At the PBE level, the NiAgAl₂ (11-20) surface (R-3m, rhombohedral) (slab thickness = 7.0 Å) shows a calculated band gap of 0.0 eV.

According to r2SCAN, a (100)-oriented film of Au₃In (~7 Å thick, outermost Au replaced by Cd) has a calculated band gap of 0.0 eV.